Computed values

Q: What does r2SCAN with spin-orbit coupling give for CsTaS3 (P212121)?
A: The overall share of the conduction edge's spins on one axis in r2SCAN is 91 % and the valley splitting of the valence edge in r2SCAN is 0.000 meV.